formula & symmetry & case & method & remark & result \\
\hline
wurtzite AlN containing 33.3 at.% lanthanum relative to total cations & - & (0001) film, -2% epitaxial strain, one Al32La16N48 SQS supercell & r²SCAN & the same calculation in r2SCAN+rVV10 missed its lab check & electromechanical coupling kt² 1.2 % \\
a-SiO2 with an OH site density of 4.1 sites/nm² & - & reaction O-[C3H9Si]* + TaCl5 → O-TaCl4* + [C3H9Si]Cl at a full inhibitor layer of (dimethylamino)trimethylsilane (bound by SiMe3(NMe2) + H* → SiC3H9* + C2H7N; 2.8 per nm²), 1.45 nm² supercell & r²SCAN+rVV10 & an unconfirmed saddle; one patch of a glass that a learned potential made; the slab has a lower form & Bader charge of the reacting O atom at the transition state -1.47 e; Bader charge of the reacting Si atom at the transition state 2.85 e; Bader charge of the reacting Ta atom at the transition state 2.72 e; Bader charge of the reacting Cl atom at the transition state -0.60 e \\
silicon & - & Y_Si, charge 0, spin 1/2, about C1 symmetry, nucleus: Si with 3 Si at 2.30 to 2.34 Å and 1 Y at 2.70 Å, 5.12 Å from the atom with the most spin & HSE06 & sensitive to the k-mesh; the isotropic part lacks core polarization & isotropic ²⁹Si hyperfine coupling a -19.8 MHz; axial ²⁹Si hyperfine coupling b (A∥ = a + 2b) -9.69 MHz \\
single Au atom adsorbed at a close-packed step of Cu(100) & - & - & r²SCAN+rVV10 & this method missed its lab check on barriers & hopping barrier on the upper terrace 0.605 eV; hopping barrier along the step's foot 0.330 eV; barrier for descending the step by a hop, from its upper edge 0.816 eV; Ehrlich-Schwoebel barrier by a hop (descent saddle less terrace saddle) 0.266 eV; barrier for descending the step by exchange, from its upper edge 0.715 eV; Ehrlich-Schwoebel barrier by exchange (descent saddle less terrace saddle) 0.166 eV \\
In-Ga-Zn oxide (amorphous, 4:2:3 metal atomic ratio) & - & O atom (bonded to 2 In and 1 Ga; 2.89 Å from the defect) at an O vacancy holding one H (charge -1; as H on metal; the missing O was bonded to 3 In; nearest metals In at 1.7 Å, In at 2.1 Å, In at 2.3 Å, Ga at 3.0 Å and Zn at 3.1 Å) & HSE06 on r²SCAN geometries & such values missed their lab check; a learned potential made the glass; it may ionize in a larger cell; metals trap two of the electrons, and in HSE06 such forms are almost never as stable as charge +1 & quadrupole coupling C_Q of ¹⁷O 5.66 MHz \\
the aqueous equilibrium [Ta(OH)3(H2O)3]²⁺ ⇌ [Ta(OH)4(H2O)2]⁺ + H⁺ & - & - & ωB97M-V/SMD//B3LYP-D4 with no outer waters and a literature proton hydration energy & this method missed its lab check; the method's mean absolute error on like measurements is 4.1 log units & pKa at 25 °C -9.5; standard Gibbs energy of reaction at 25 °C -54.0 kJ/mol \\
Ga2O3 with an amorphous structure & - & Ga atom (neighbours O at 1.83, 1.84 and 1.91 Å; H at 1.58 Å; nearest metal Ga at 3.04 Å; 1.58 Å from the defect) at an O vacancy holding one H (charge 0; as H on metal; the missing O was bonded to 3 Ga; nearest metals Ga at 2.2 Å, Ga at 2.4 Å, Ga at 2.6 Å, Ga at 3.1 Å and Ga at 3.3 Å) & LAK on r²SCAN geometries & a learned potential made the glass; this form is never the stable one in HSE06 & net s spin on the atom (in its PAW sphere) 0.001 electrons; net p spin on the atom (in its PAW sphere) 0.008 electrons; net d spin on the atom (in its PAW sphere) 0.000 electrons \\
interstitial C at the coincidence interface of Pnma NiSi(010) with two sheets of graphene & - & 1 solute per 1.13 nm², 4:21 surface-cell coincidence, twist 12.6°, graphene strain 2.4% and 1% & r²SCAN+rVV10 & not checked against measurements; an idealized interface, with no sites tried inside the graphene & segregation energy from an interstitial site in bulk NiSi (negative if bound) (most stable site) -2.59 eV \\
a-Si3N4 with an areal density of 4.3 per nm² for NH2 and 4.3 per nm² for NH & - & inhibitor layer of benzotriazole (bound by benzotriazole + NH2* → C6H4N3* + NH3), 1.16 nm² supercell & rev-vdW-DF2//r²SCAN+rVV10 & r2SCAN+rVV10 missed its lab check on layers' densities and losses; one patch of a glass that a learned potential made; the slab has a lower form & saturation coverage (until sites run out or further molecules gain over 0.6 eV less than the first) 3.4 molecules per nm² \\
the aqueous cleavage of the Si-N bond of SiH3-NHSiH3 (a cluster model of hydrogen-rich nitride or polysilazane) by HF2⁻ & - & 3 further explicit waters, etchant at 1 mol/L, associative path & ωB97M-V/SMD//B3LYP-D4 & this method missed its lab check & Gibbs energy of the reactant complex relative to the separated reactants (25 °C) 26.4 kJ/mol; Gibbs energy of the first transition state relative to the separated reactants (Si-F forms and H transfer, 25 °C) 44.7 kJ/mol; Gibbs energy of the intermediate relative to the separated reactants (adduct, 25 °C) -10.9 kJ/mol; Gibbs energy of the product complex relative to the separated reactants (25 °C) -28.0 kJ/mol \\
layered hexagonal (held flat) GaN with Lu on 25% of the cation sites & - & stress-free, one quasi-random Ga36Lu12N48 cell & LDA & not checked against measurements & lattice constant a 3.430 Å; lattice constant c 4.625 Å \\
bare W(110) & - & reaction [C2H6N]* + HfCl4 → Cl* + [C2H6N]HfCl3 at a full inhibitor layer of tris(dimethylamino)(methyl)silane (bound by SiMe(NMe2)3 → SiC5H15N2* + C2H6N*; 1.3 per nm²), 1.48 nm² cell & rev-vdW-DF2//r²SCAN+rVV10 & not checked against measurements & reaction energy (from the separated reactants to the adsorbed products) -0.92 eV; reaction energy (from the separated reactants to the separated products) -0.33 eV \\
the gas-phase abstraction B(CH3)3 + H → B(CH2)(CH3)2 + H2 & - & - & CCSD(T)//ωB97X-D3(BJ) & the same calculation in ωB97M-V missed its lab check on activation energies & activation enthalpy at 298 K (from separated reactants, doublet path) 25.0 kJ/mol \\
cubic Y2O3 & Ia-3 & Li on Y's site, on the 8a site with 6 O neighbours at a mean 2.28 Å & r²SCAN & this charge state isn't settled & local moment on the Li atom (charge +1, in its PAW sphere) 0.00 μB \\
monoclinic hafnium oxide & P21/c & H_i–O_i complex, spin-1/2 center with charge 0 and roughly C1 symmetry & r²SCAN on HSE06 geometries & this charge is never the stable one & net spin on all the H atoms 0.00 electrons; net spin on all the Hf atoms -0.02 electrons; net spin on all the O atoms 1.01 electrons \\
the gas-phase reaction ZrCl3(NHiPr) → ZrCl3 + NHiPr & - & - & a collision-limit estimate on ωB97M-V//PBE0-D3(BJ) & not checked against measurements & log10 of an upper bound on the high-pressure rate constant in s⁻¹ (200 °C) -24.4; log10 of an upper bound on the high-pressure rate constant in s⁻¹ (300 °C) -16.7; log10 of an upper bound on the high-pressure rate constant in s⁻¹ (400 °C) -11.3 \\
4H-silicon carbide & - & Cr_i & r²SCAN with HSE06 band edges & a lower state may be missing; less sure for a partly filled d or f shell; the host's gap may be too narrow & transition level above valence band (+2/+1) 1.20 eV; transition level below conduction band (+2/+1) 1.93 eV; transition level above valence band (+1/0) 2.38 eV; transition level below conduction band (+1/0) 0.75 eV \\
atomic silicon adsorbed as a layer on Ni/Si-terminated NiSi(111) & - & surface cell area 1.16 nm² & rev-vdW-DF2 & not checked against measurements & mean formation energy per adsorbate (0.9 per nm², against SiH4(g) and H2(g)) -0.69 eV; mean formation energy per adsorbate (2.6 per nm², against SiH4(g) and H2(g)) -0.68 eV; mean formation energy per adsorbate (13.0 per nm², against SiH4(g) and H2(g)) -0.24 eV \\
In-Ga-Zn oxide (amorphous, 2:1:2 metal atomic ratio) & - & O atom (bonded to 1 In and 3 Zn; 3.33 Å from the defect) at an O vacancy holding two H (charge +2; as one H on metal and a hydroxyl; the missing O was bonded to 2 In and 2 Zn; nearest metals In at 2.2 Å, In at 2.6 Å, Zn at 2.7 Å, Zn at 3.0 Å and In at 3.8 Å) & LAK on r²SCAN geometries & such values missed their lab check; a learned potential made the glass; the structure isn't a minimum in HSE06 & quadrupole coupling C_Q of ¹⁷O -2.81 MHz \\
normally bonded Si-Si pair close to the interface in SiO2-on-Si(001) model 3 & - & 1.6 Å into the Si from interface 1, total charge 0, reaction: Si-Si + H2 → Si-H + H-Si & r²SCAN & one path at one site in one model; not checked against measurements & energy of the transition state relative to the neutral site alone and H2 in the gas 2.38 eV; energy of the final state relative to the neutral site alone and H2 in the gas 0.77 eV \\
AlH2(N(CH3)2) adsorbed on Al-terminated γ-TiAl(110) & - & - & rev-vdW-DF2 & this method missed its lab check & adsorption energy (negative if bound) -2.27 eV; formation energy (against Al(s), CH4(g), NH3(g) and H2(g)) 0.10 eV \\
indium phosphide & - & Be_In, Δμ_i = 0 for all elements, relative to the elemental phases & r²SCAN+rVV10 with HSE06 band edges & not checked against measurements & formation energy with Fermi level in mid gap 0.59 eV; most stable charge with Fermi level in mid gap -1 e \\
the gas-phase reaction Zr(MeCp)(OMe)3 → Zr(MeCp)(OMe)2 + OMe & - & - & a collision-limit estimate on ωB97M-V//PBE0-D3(BJ) & not checked against measurements & log10 of an upper bound on the high-pressure rate constant in s⁻¹ (200 °C) -29.0; log10 of an upper bound on the high-pressure rate constant in s⁻¹ (300 °C) -20.5; log10 of an upper bound on the high-pressure rate constant in s⁻¹ (400 °C) -14.6 \\
ordered Hf0.5Zr0.5O2 & Pc & Si_Hf, polar orthorhombic phase, Hf and Zr in alternate (001) planes, charge -1, spin 1/2, about C1 symmetry, nucleus: O with 1 Si at 1.67 Å, 1 Hf at 2.17 Å and 1 Zr at 2.24 Å, 1.67 Å from the atom with the most spin & PBEsol on HSE06 geometries & the sign means little, as η is near 1 & quadrupole coupling eQVzz/h of ¹⁷O -2.94 MHz \\
gas-phase dissociative electron attachment e⁻ + SiBr(OMe)2 → SiBr(OMe)⁻ + OCH3 & - & - & CCSD(T)//ωB97X-D3(BJ) & not checked against measurements & thermochemical threshold energy at 0 K 2.32 eV \\
an adlayer of HCOO on Mo(321) & - & 1.11 nm² cell & rev-vdW-DF2 & a forced packing, past saturation & work function (12.6 per nm²) 5.58 eV; mean Bader charge per adsorbate (12.6 per nm²) -0.77 e \\
ScF3(100) surface at its five-coordinated site & - & ligand transfer F* + AlCl(CH3)2 → CH3* + AlFCl(CH3), which hands CH3 to a top Sc atom (originally bonded to 5 F), 1.62 nm² surface cell & RPBE//r²SCAN+rVV10 & r2SCAN+rVV10 missed its lab check on barriers; a higher saddle may lie on the way; a lower path may exist; the barrier may be largely the molecule's release from another site; the product has a lower form & overall barrier (largest rise from any state to a later one, desorption included) 2.24 eV \\
Cu(111) (bare) versus SiOCH, represented by methylated amorphous SiO2 with 2.8 Si–CH3 and 1.4 OH per nm² & - & initial uptake of tris(dimethylamino)silane with no inhibitor, precursor pressure at the surface 10 Pa & transition-state theory on rev-vdW-DF2//r²SCAN+rVV10 (no better than guessing on published processes) & this method missed its lab check on sticking probabilities; first steps on ideal surfaces, not a film's selectivity; one patch of a glass that a learned potential made; the slab may have a lower form; this approach missed its lab check on selectivity; uptake on Cu(111) may be too high; uptake on SiOCH may be too high & log10 of the uptake rate on Cu(111) over that on SiOCH (150 °C) 4.7; log10 of the uptake rate on Cu(111) over that on SiOCH (250 °C) 4.2; log10 of the uptake rate on Cu(111) over that on SiOCH (350 °C) 3.7 \\
Be-Sn co-doped wurtzite GaN with 16.7% Be and 16.7% Sn on the cation sites & - & fully relaxed Ga32Be8Sn8N48 supercell, one special quasi-random structure & LDA & not checked against measurements & longitudinal sound speed along c at open circuit 7.78 km/s \\
C-substituted tetragonal WSi2(112) (Si-terminated, one Si → C, site depth 2.5 Å) & - & - & r²SCAN+rVV10 on rescaled rev-vdW-DF2 geometries & the same calculation in rev-vdW-DF2 missed its lab check on pure metals & substitution energy (C taken from gaseous CH4 minus 2 H2, Si returned to solid Si) 3.69 eV; segregation energy (from the like site 4.4 Å deep, negative if this site is favored) -1.21 eV \\
reaction of MoF6 with N2H4 to form Mo(NH2NH)F5 and HF in the gas phase & - & - & ωB97X-D3(BJ) & - & reaction entropy at 298 K and 1 bar -15.2 J/(mol K); zero-point contribution to the reaction enthalpy -3.6 kJ/mol \\
bixbyite indium oxide & Ia-3 & N_O–N_O complex, charge +3, spin 1/2, about C1 symmetry, nucleus: In with 4 O at 2.06 to 2.12 Å and 2 N at 2.34 to 2.40 Å, 2.4 Å from the atom with the most spin & HSE06 & - & quadrupole coupling eQVzz/h of ¹¹⁵In 489 MHz; field-gradient asymmetry η 0.20; net spin on the atom (in its Voronoi cell) 0.009 electrons; net s spin on the atom (in its PAW sphere) -0.002 electrons; net p spin on the atom (in its PAW sphere) -0.002 electrons; net d spin on the atom (in its PAW sphere) 0.006 electrons \\